DFT results

Crystal & Symmetry & Case & Functional & Mean atomic volume [Å^3/atom] \\
\hline
tetragonal Hg2SnGeP4 & I-4 & - & HISS & 23 \\
ZnSnSb2 & I-42d & - & DFT (LDA) & 30 \\
tetragonal CaPd2P4 & I4/mmm & - & DFT (r2SCAN) & 19 \\
hexagonal Zr6NiGa2 & P-62m & at 6 GPa & HSE12s & 19 \\
tetragonal CrMoPt8 & P4/m & - & AM05 & 15 \\
monoclinic SnFBr & C2/m & at 6 GPa & r2SCAN+rVV10 & 19 \\
RbLiH2I4 & I222 & - & DFT (r2SCAN) & 35 \\
orthorhombic Sr3BaS4 & Cmmm & - & MACE-MPA-0 (machine-learned potential) & 29 \\